With r2SCAN, we obtain for the (100) face of MoRu₆ (C2/m, monoclinic) (8.4 Å thick film) a work function φ of 4.4 eV.
Calculations on the (110) face of CaMgYZn (F4̄3m, cubic) (7.8 Å thick film) with r2SCAN yield a work function φ of 3.4 eV.
Calculations on a film with its surfaces parallel to the (311) planes of YbAl₃ (ytterbium trialuminide) (around 8 angstroms thick, outermost aluminum swapped out for indium) with HSE06 yield a work function φ of 3.5 eV.
Calculations on the (100) surface of CaLa2As2 (P4/mbm) (12.0 Å film) with PBEsol yield a work function φ of 3.2 eV.
Calculations on the (001) face of HfAs (Cmcm, orthorhombic) (10.9 Å thick film) with r2SCAN yield a work function φ of 3.1 eV.
With HSE06, we obtain for the (112̄0) face of MnCuGa (P6̄m2, hexagonal) (6.1 Å thick film) a work function φ of 4.4 eV.
With r2SCAN, we obtain for the (101̄0) face of YbCuBi (P6₃mc, hexagonal) (11.9 Å thick film) a work function φ of 4.1 eV.
Calculations on a (11-20) film of YIr2O6 (about 10 Å thick (on the ordered crystal's own axes), with S for the outermost O) with PBEsol yield a work function φ of 5.5 eV.